r2SCAN run on CsAg2HfF8 in C2/m, #12 finished: hole mass 2° off the a-axis = 5.6 m₀, hole eff. mass (2° from ab-plane normal) = 18 m₀, effective mass of holes in the b direction = 18 m₀
r2SCAN+rVV10 run on YAgTe2 in P3m1, #156 finished: hole effective mass mh* in the (001) plane = 0.71 m₀, hole mass parallel to the c-axis = 0.35 m₀
r2SCAN run on lithium orthoplumbate in Cmcm, #63 finished: hole eff. mass (a direction) = 4.0 m₀, hole mass parallel to the c-axis = 4.1 m₀, effective mass of holes in the b direction = 4.4 m₀
r2SCAN+U run on NiMn2O4 in P1 finished: hole mass 10° off the (010) normal = 1.9 m₀, hole mass 9° off the a-axis = 3.5 m₀, hole eff. mass (7° from ab-plane normal) = 16 m₀
r2SCAN run on Sr2Zn3(PO4)2(TeO3)2 in P2_1/c, #14 finished: effective mass of holes in the b direction = 6.0 m₀, hole eff. mass (a direction) = 12 m₀
r2SCAN run on alpha-sodium metavanadate finished: hole effective mass perpendicular to the bc plane = 3.2 m₀, effective mass of holes in the b direction = 6.2 m₀, hole mass parallel to the c-axis = 26 m₀
r2SCAN run on RbAg(SO4)2 in C2/m, #12 finished: effective mass of holes in the b direction = 1.4 m₀, hole effective mass perpendicular to the bc plane = 24 m₀
r2SCAN+U+rVV10 run on Cs3V2Br9 in P63/mmc finished: hole effective mass mh* in the (001) plane = 4.7 m₀, hole mass parallel to the c-axis = 3.7 m₀
r2SCAN run on Cm4Se7S in P1, #1 finished: hole effective mass mh* at 3° from [010] = 0.12 m₀, hole effective mass at 3° from the normal to the bc plane = 0.26 m₀, hole mass parallel to the c-axis = 21 m₀
r2SCAN+U+rVV10 run on (VO)2(SeO3)2·5H2O in C2/c, #15 finished: effective mass of holes in the b direction = 2.7 m₀
r2SCAN+U+rVV10 run on BaMnBr4 in I4_1/amd, #141 finished: hole effective mass mh* in the (001) plane = 2.9 m₀, hole mass parallel to the c-axis = 18 m₀
r2SCAN run on KNaIrF6 in P312, #149 finished: hole effective mass mh* in the (001) plane = 42 m₀, hole mass parallel to the c-axis = 33 m₀
r2SCAN run on rubidium hexafluorophosphate in R-3m, #166 finished: hole effective mass mh* in the (001) plane = 10 m₀, hole mass parallel to the c-axis = 7.0 m₀
r2SCAN run on SrPdIO6 in C2, #5 finished: effective mass of holes in the b direction = 13 m₀, hole mass 8° off the a-axis = 29 m₀
r2SCAN run on BaPd2F6 in I4/mmm, #139 finished: hole effective mass mh* in the (001) plane = 1.9 m₀, hole mass parallel to the c-axis = 7.1 m₀
r2SCAN run on ordered Hf0.5Zr0.5O2 in I4_1md, #109 finished: hole effective mass mh* in the (001) plane = 3.1 m₀, hole mass parallel to the c-axis = 1.2 m₀
r2SCAN+rVV10 run on SrPuH2Cl8 in C2/m, #12 finished: hole effective mass at 9° from [101] = 5.0 m₀, hole effective mass at 3° from [10−1] = 11 m₀, effective mass of holes in the b direction = 15 m₀
r2SCAN+rVV10 run on NaGaSn2Br6 in R3, #146 finished: hole effective mass mh* in the (001) plane = 0.59 m₀, hole mass parallel to the c-axis = 1.7 m₀
r2SCAN+U run on Ag3CoF6 in Immm, #71 finished: hole mass parallel to the c-axis = 1.0 m₀, effective mass of holes in the b direction = 3.0 m₀, hole eff. mass (a direction) = 3.5 m₀
r2SCAN run on Li2PdO2 in Immm, #71 finished: hole eff. mass (a direction) = 1.4 m₀, hole mass parallel to the c-axis = 2.6 m₀, effective mass of holes in the b direction = 8.5 m₀
r2SCAN run on KSr3IrO6 in R-3c, #167 finished: hole effective mass mh* in the (001) plane = 2.9 m₀, hole mass parallel to the c-axis = 1.7 m₀
r2SCAN+rVV10 run on Bi2SnSe4 in Cmcm finished: hole eff. mass (a direction) = 0.22 m₀, effective mass of holes in the b direction = 0.46 m₀, hole mass parallel to the c-axis = 1.2 m₀
r2SCAN+rVV10 run on Hg4AsI5 in Cmce, #64 finished: effective mass of holes in the b direction = 0.95 m₀, hole eff. mass (a direction) = 0.97 m₀, hole mass parallel to the c-axis = 2.8 m₀
r2SCAN run on β-lithium hexafluoroaluminate finished: hole mass parallel to the c-axis = 16 m₀